Crystal, Symmetry, Functional, Remark, Formation energy per atom [eV per atom]
ZrAgGa2, P4/mmm, TM, -, -0.47
rhombohedral Ba2HgO3, "R-3m, #166", GGA-PBEsol, -, -2.00
Ga2AlSb3, P31m, GGA-PBEsol, -, -0.11
orthorhombic La2Au3Cu, "Pmm2, #25", HSE06, doubtful: it includes the strain energy of another functional's geometry, -0.70
La3FeRu2Co6, C2/m, r²SCAN, -, -0.01
rhombohedral Zr2CSn, "R-3m, #166", vdW-DF2, -, -0.67
monoclinic Lu6In3PN2, "C2/m, #12", r2SCAN+SOC, -, -1.16
orthorhombic RbNbS3, "Cmc21, #36", GGA-PBEsol, -, -1.12
Ca4NSbTe, Cmcm, r²SCAN, -, -1.45
rhombohedral LiIrS2, "R-3m, #166", r2SCAN+D3(BJ), -, -0.91
orthorhombic NbTaCr, "Imma, #74", WC, doubtful: it includes the strain energy of another functional's geometry, 0.08
monoclinic Ag2In2SeTe3, "C2, #5", r²SCAN, -, -0.41
orthorhombic Y2ZrO5, "Cmcm, #63", optB86b-vdW, doubtful: it includes the strain energy of another functional's geometry, -3.69
Sc4O, Pm-3m, MACE-MPA-0 (machine-learned potential), -, -1.17
rhombohedral Mg2IrCu3, "R-3m, #166", LAK, -, -0.21
orthorhombic CaPb2Te3, "Immm, #71", r²SCAN, -, -0.97
CdZr3N4, I4/mmm, HSE06, -, -1.24
hexagonal Zr2VC, "P-6m2, #187", HSE06, -, -0.33
monoclinic ScPS2Se2, "C2, #5", GGA-PBEsol, -, -0.77
orthorhombic MoRh2, "Cmcm, #63", OFR2, -, -0.25
trigonal TaV5, "P-3m1, #164", PET-MAD-S 1.6 (machine-learned potential), -, 0.02
triclinic In5SnBi2SbTe, "P1, #1", MACE-MPA-0+D3(BJ) (machine-learned potential), -, 0.00
monoclinic AuAlSe2, "P2/c, #13", r²SCAN, -, -0.60
rhombohedral Hf2InC, "R-3m, #166", SCAN+rVV10, -, -0.83
orthorhombic Na4AgI5, "Immm, #71", vdW-DF3-opt1, -, -1.32
rhombohedral RhSc2AlS6, "R-3, #148", GGA-PBEsol, -, -1.31
cubic ordered GaAs0.75P0.25, "P-43m, #215", r²SCAN, -, -0.47
monoclinic Cd3Sc3P3SeS2, "Cm, #8", rVV10+SOC, -, -0.88
orthorhombic InGa5PSb5, "Pmm2, #25", r²SCAN, -, -0.23
monoclinic Lu2B2O4SeS, "Cm, #8", r2SCAN+D3(BJ), doubtful: it includes the strain energy of another functional's geometry, -2.70
tetragonal TiWCu2Ge4, "P4mm, #99", PET-OMat-S (machine-learned potential), -, -0.08
monoclinic H2Ba2SOI2, "Cm, #8", vdW-DF2, -, -1.78